DFT results

Crystal, Space group, Method, Remark, Energy of mixing from ZrAuGaSn and ZrCuGaSn in the Pmmm structure [meV/atom]
Sn3Ga3Au2CuZr3, "P-1, no. 2", LDA (VWN), doubtful: it includes the strain energy of another functional's geometry, 4.618
Zr3Cu2AuGa3Sn3, P-1, optB88-vdW, doubtful: it includes the strain energy of another functional's geometry, 4.163